Calculated properties

Task: estimate the r2SCAN result for Co4CuAgAl2 [Cmmm] (remark: without LO-TO splitting).
Answer: top optical phonon 343 cm⁻¹

Q: What does r2SCAN give for ordered Sc0.5In0.5N [R-3m]?
A: The energy of formation is -1.07 eV per atom.

Q: What does r2SCAN+D3(BJ) give for AsP [P-3m1] (external pressure of 4 GPa)?
A: The change in volume is -14.27 %.

Q: What does MS2 give for CaMgScIn [F-43m]?
A: The volume is 25.2 Å³ per atom.

Task: estimate the PBEsol+DMFT result for V2Fe [P-3m1] (at 2.5 GPa).
Answer: computed band gap 0.00 eV

Q: What does PET-MAD-S 1.6 (machine-learned potential) give for Ga3AlNAs3 [Amm2] (remark: without LO-TO splitting)?
A: The top optical phonon is 483 cm⁻¹.

Q: What does optB88-vdW+U give for beta-Mg2P2O7 [C2/m]?
A: The computed band gap is 5.52 eV.

Task: estimate the PBEsol result for Zn7Se4S2Te [Cm] (remark: without LO-TO splitting).
Answer: top optical phonon 321 cm⁻¹

Task: estimate the PET-OMAD-S (machine-learned potential) result for MgSn2HgSe4 [P2/m].
Answer: shear modulus (Hill average) 20.74 GPa, Young's modulus (Hill average) 55.56 GPa, Poisson's ratio (Hill average) 0.339, longitudinal speed of sound in a polycrystal 3.551 km/s, transverse speed of sound in a polycrystal 1.752 km/s and elastic Debye temperature 203.3 K

Q: What does HSE06 give for CuHg2InTe4 [Cm] (+2.4% biaxial strain in the (010) plane)?
A: The computed band gap is 0.17 eV.

Q: What does rMGGAC give for Co2ZnSn [Fm-3m] (remark: doubtful: the run may have ended in a false, metastable or unconverged electronic or spin state)?
A: The density of states within about 0.2 eV of the Fermi level is 0.481 states/eV per atom, the mean Fermi velocity is 5.852 10⁵ m/s, the spin polarisation near the Fermi level is 1.98 % and the largest spin moment on one atom is 0.675 μB.

Q: What does PBEsol give for Ca2CN2BrI [Cm]?
A: The bulk modulus is 22 GPa.

Task: estimate the r2SCAN+rVV10 result for CoMo3 [Immm] (-0.5% [001] uniaxial strain).
Answer: volume 14.5 Å³ per atom

Task: estimate the SevenNet-0 (machine-learned potential) result for Mn2Ge [P6_3/mmc] (under biaxial strain of +0.5% in the (0001) plane) (remark: without LO-TO splitting).
Answer: top optical phonon 223 cm⁻¹

Task: estimate the r2SCAN result for Lu3Al [Pm-3m].
Answer: elastic constant C44 49.52 GPa, Poisson's ratio (Hill average) 0.203, longitudinal speed of sound in a polycrystal 3.541 km/s, transverse speed of sound in a polycrystal 2.160 km/s and elastic Debye temperature 243.6 K

Q: What does r2SCAN+D3(BJ) give for CuAlCOCl4 [P-1]?
A: The lowest optical phonon at the zone centre (negative if imaginary) is 32.18 cm⁻¹.

Q: What does HSE06 give for hexagonal MoP (under biaxial strain of -1.5% in the (11-20) plane)?
A: The lowest optical phonon at the zone centre (negative if imaginary) is 434.5 cm⁻¹.

Q: What does SevenNet-l3i5 (machine-learned potential) give for ScCo2BSi [I4mm]?
A: The volume is 11.8 Å³ per atom.

Q: What does HSE06 give for Ga2BiSbS4 [P2]?
A: The computed band gap is 0.00 eV.

Q: What does PBEsol give for SnHg3STe3 [Pmm2]?
A: The energy of formation is -0.13 eV per atom.

Q: What does PET-OMAD-S (machine-learned potential) give for K2NbAsO6 [Fm-3m]?
A: The shear modulus (Hill average) is 129.0 GPa, the Young's modulus (Hill average) is 310.9 GPa, the elastic constant C11 is 376.0 GPa, the elastic constant C12 is 75.49 GPa, the elastic constant C44 is 116.5 GPa and the Poisson's ratio (Hill average) is 0.205.

Q: What does AM05 give for InScAl3N5 [R3m] (+2.4% uniaxial strain along [0001])?
A: The energy relative to the unstrained cell is 6.734 meV/atom and the uniaxial stress, positive in tension is 7.537 GPa.

Q: What does r2SCAN+D4 give for ordered Ba0.5Sr0.5O2 [Cmmm] (under biaxial strain of +0.5% in the (100) plane)?
A: The lowest optical phonon at the zone centre (negative if imaginary) is -70.14 cm⁻¹, the mean electronic relative permittivity is 3.234 and the long-wavelength refractive index (mean over directions) is 1.798.

Task: estimate the mBEEF result for SrCaMgAs2 [Cmc21].
Answer: volume 27.0 Å³ per atom

Task: estimate the HSE06 result for HfNb2Si2C5 [R3m].
Answer: computed band gap 0.00 eV

Task: estimate the r2SCAN result for ordered ZnTe0.5Se0.5 [P-4m2].
Answer: mean lattice thermal conductivity at 300 K 13.11 W/(m K), lattice thermal conductivity across the c axis at 300 K 13.28 W/(m K), lattice thermal conductivity along the c axis at 300 K 12.77 W/(m K) and mean lattice thermal conductivity at 300 K with a single isotope of each element 13.68 W/(m K)

Task: estimate the SOGGA result for ThCr2Si2-type SrCo2Si2 (under biaxial strain of +1% in the (001) plane).
Answer: density of states within about 0.2 eV of the Fermi level 0.533 states/eV per atom, energy relative to the unstrained cell 2.184 meV/atom and mean in-plane stress, positive in tension 2.070 GPa

Task: estimate the r2SCAN result for LaRh2Pd4 [I4/mmm].
Answer: resistivity at 300 K 16.5 μΩ cm

Task: estimate the GW (G0W0 from HSE06) result for Ga3BP4 [P-4m2] (+0.75% biaxial strain in the (001) plane).
Answer: computed smallest direct gap 1.671 eV

Task: estimate the PBEsol result for Mg2CoZn2Cu [C2/m].
Answer: density of states within about 0.2 eV of the Fermi level 0.439 states/eV per atom

Q: What does r2SCAN give for ordered Ba0.5Sr0.25Ca0.25 [Pmmm]?
A: The volume is 56.3 Å³ per atom.

Task: estimate the r2SCAN result for Ba2Pd3Ga [Pmm2] (lattice fixed to that of Ba2Au3Ga).
Answer: lowest optical phonon at the zone centre (negative if imaginary) 43.81 cm⁻¹